Computed values

| Compound | Symmetry | Functional | Mean atomic volume [Å3/atom] |
|---|---|---|---|
| Cr(Se2O5)(HSeO3) | #62 | r²SCAN+U | 14.6 |